DFT results

r²SCANh predicts that Li11CuZr4Nb4Te8O48 (P1) has a cell volume per atom of 11 Å^3/atom.

r²SCAN gives the (11-22) surface of Sc4TiGe3 (P-31m) a surface energy σ of 1.5 J/m2.

r²SCAN gives MgRu (P4/nmm) an elastic shear modulus of 66 GPa and an elastic modulus (E) of 159 GPa.

HSE06 gives Zn3Ga4Ge3N10 (P21) a calculated smallest valence-to-conduction band separation at the same k-point of 3.19 eV, a calculated fundamental gap including spin–orbit effects of 3.19 eV, a theoretical density of 6.09 g/cc and an energy relative to competing phases of 2 meV atom⁻¹.

r²SCAN gives the (211) surface of Heusler Pd2TiSn (Fm-3m) a work function φ of 4.3 eV.

r²SCAN gives ThMn26Co27 (Pm-3m) an elastic shear modulus of 113 GPa and an elastic modulus (E) of 285 GPa.

r²SCAN gives a (103)-oriented TiSi2O6 surface (P43212) a surface energy σ of 1.4 J/m2.

r²SCAN gives Rb4InHfZr2SbO12 (P3m1) a ΔE_f of -2.6 eV per atom.

r²SCAN gives Hf7SnO16 (P1) an elastic shear modulus of 91 GPa and an elastic modulus (E) of 238 GPa.

r²SCAN predicts that TlSbO4 (P21/c) has a magnetization M of 0.0 μB/atom.

RPA, on RPBE's structures predicts that a (0001)-oriented CuZnTi4N3 surface (P3m1) (sites: 1) has an oxygen adsorption energy in the random phase approximation of -0.53 eV, a CO adsorption energy E_ads calculated within the random-phase approximation (RPA) of -0.67 eV and a ΔE_O* − ΔE_CO* at the RPA level of 0.14 eV.

r²SCAN+rVV10 predicts that a neutral Cd vacancy in Hg5Cd5Te2S8 (P21) (Cd-rich conditions) has a formation energy E_f of 3.1 eV.

r²SCAN predicts that a (11-20)-oriented Ti2Ir3Al surface (P-3m1) has a work function φ of 4.7 eV.

r²SCAN gives a neutral Ga vacancy in Ti2GaN MAX phase a total magnetic moment difference (cell with one vacancy minus perfect cell) of 0.88 μ_B.

r²SCAN gives RbSr4BiCu2O8 (P-1) a Wulff-shape surface energy Σγ_hkl A_hkl/ΣA_hkl of 0.25 J/m2, a proportion of the equilibrium particle surface occupied by the dominant facet type of 75 %, a degree of flatness of the equilibrium particle shape of 5.1, an elongation of the equilibrium crystal shape of 1.2, a Wulff shape sphericity Ψ of 0.57 and a 5 nm particle formation energy of -2.015 eV per atom.

HSE06 gives SnHPO3 (tin(II) phosphite) (C2/m) a calculated smallest valence-to-conduction band separation at the same k-point of 4.50 eV and a calculated fundamental gap including spin–orbit effects of 4.30 eV.

r²SCAN predicts that the (112) face of ScNi2B2C (scandium nickel borocarbide) (I4/mmm) (spin-restricted) has a surface energy σ of 1.8 J/m2.

r²SCAN gives NiIr3Pt3Ag3 (R-3m) a ΔE_f of 0.2 eV per atom.

r²SCAN gives InAlO3 (R3c) a cell volume per atom of 10 Å^3/atom.

r²SCAN gives BeZr2SiTe2 (P-4m2) a cell volume per atom of 23 Å^3/atom.

r²SCAN predicts that Ca2AlSbO6 (P21/c) has a cell volume per atom of 11 Å^3/atom.

In the lab, BaO (Fm-3m) shows an ionisation energy of 5 eV (photoemission threshold). r²SCAN predicts that the (110) surface of BaO (I41md) has an ionization energy of 3.1 eV.

r²SCAN predicts that the (11-22) surface of Co3Be2Al (P-3m1) (no spin) has a work function φ of 4.5 eV.

In the lab, Cu2HgSnTe4 (I-42m) shows a density of 6.76 g/cm³ (stannite, 300 K, X-ray). HSEsol predicts that stannite-type Cu2HgSnTe4 has a calculated smallest valence-to-conduction band separation at the same k-point of 0.43 eV, a theoretical density of 6.78 g/cc and an energy relative to competing phases of -15 meV atom⁻¹.

r²SCAN+rVV10 gives In3AlSb2As2 (P2221) a magnetization M of 0.0 μB/atom.

r²SCAN predicts that La15Pt7Ge9 (P21/m) has a cell volume per atom of 27 Å^3/atom.

HSE06+D3 gives BaIn2SiSe6 (I422) a calculated E_g of 2.7 eV.

r²SCAN predicts that Sr4Ti3GeO12 (R-3m) has a static permittivity ε_s in the screened Coulomb potential of a point charge of 113.1.

r²SCAN predicts that Ac2Al9 (Cmcm) has a compression modulus of 69 GPa.

r²SCAN predicts that Sr2Ru2Al2B (I4/mmm) has a ΔE_f of -0.4 eV per atom.

r²SCAN predicts that Ti4Si6SeS (Amm2) has a compression modulus of 130 GPa.

derived from HSE06, and from the study of a defect (r²SCAN+rVV10, against HSE06's band edges, with one trapped carrier's self-interaction removed) gives Cl incorporated on the S sublattice in Ag12Ti5SnS18 (C2221) an ionized donor formation energy with the Fermi level at the conduction band minimum of 0.83 eV.